DFT results

PBEsol run on TiVO4 [I-4m2, #119], (100) surface plane, film thickness 7.5 Å finished: computed energy gap = 0.00 eV
PBE+D3(BJ) run on Bi4SeS5 [Pm], sheet, 1 layer (remark: doubtful) finished: electron affinity = 5.08 eV
PBE run on In2CO [R3m, #160], neutral carbon vacancy, 28 atoms per supercell finished: DOS near EF (about ±0.4 eV) = 0.155 states/eV per atom
MACE-MPA-0 (machine-learned potential) run on Al2Si2O7 [C2/c, #15], (001) surface plane, film thickness 8.8 Å finished: surface energy = 1.34 J m-2
PET-OMat-S (machine-learned potential) run on PtNi2Al3 [Cmmm, #65] finished: atomic volume = 13.0 Å³ per atom
MACE-MPA-0 (machine-learned potential) run on alpha-gallium germanium telluride, neutral tellurium on the germanium site, 24-atom supercell, referenced to the pure elements (remark: doubtful: it includes the strain energy of another functional's geometry) finished: ΔEf = 0.70 eV
PBE+D3(BJ) run on GaAl7N8 [Pm], C substituting for N (site 2 of 8), 12.5% C (remark: doubtful) finished: total spin magnetic moment of the cell = 0.243 μB, maximum local spin moment = 0.101 μB
r2SCAN+rVV10 run on InBP2 [R3m, #160], (11-20) surface plane, film thickness 5.4 Å finished: electron affinity = 4.05 eV